DD-PBE0 on HSE06 geometries run on elemental silicon-I, F–Pt defect pair (F_i–Pt_Si), charge 0, spin 1/2, about Cs symmetry, nucleus: Pt with 4 Si at 2.25 to 2.35 Å, part of the defect and with the most spin (remark: transition-metal guests' couplings missed their lab check; sensitive to the k-mesh; much of the isotropic part may be the PAW potential's error; the orbital term is left out, and may be large) finished: isotropic ¹⁹⁵Pt hyperfine coupling a = -313 MHz